First-principles data

We ran r2SCAN+rVV10 on a top Zn atom (originally bonded to 4 F and 1 O) carrying 2 CH3COO (the surface has 2 F fewer) on fluorinated ZnO(10-10) in the wurtzite structure, 11.9×10¹⁴ F/cm² (1.34 nm² cell) (remark: the surface is metastable, as it has a lower form) and found that its atomic charge of Zn from Bader analysis is 1.40 e, its total net charge on the ligands (Bader) is -1.33 e, its outward displacement of the Zn atom is 1.59 Å, its shortest bond length between the Zn atom and the surface is 1.96 Å and its CN of Zn to the surface (remaining bonds, excluding ligands) is 2.